Calculated properties

When the etch step (*O)2SiF2 + CF2(g) → (*O)SiF2-CF2-*O (CF2 inserting into the Si-O back bond; once the site has reacted with 1 HF) on a-SiO₂ surface with OH coverage of 4.1 nm⁻² (initial bond lengths of one Si at the site: Si–F 1.57, 1.58 Å and Si–O 1.59, 1.61 Å, 1.61 Å bond cleaved, 1.45 nm² cell) is calculated with rev-vdW-DF2//r2SCAN+rVV10 (remark: not checked against measurements; one patch of a glass that a learned potential made; one site of one small amorphous model; the surface is metastable, as it has a lower form), the initial-state adsorption energy Ead (negative for binding) is -0.34 eV, the ΔE (separated reactants → product) is -0.96 eV and the relative energy of the product at the best site found (separated reactants as zero) is -1.02 eV.
When a Zn atom (bonded to 4 O at 1.91 to 2.08 Å) in a-InGaZnO₄ model prepared by cooling at 270 K/ps (quenched, defect-free, sample ID 5) is calculated with LAK on r2SCAN geometries (remark: such values missed their lab check; a learned potential made the glass), the ⁶⁷Zn quadrupolar coupling constant C_Q is -17.6 MHz.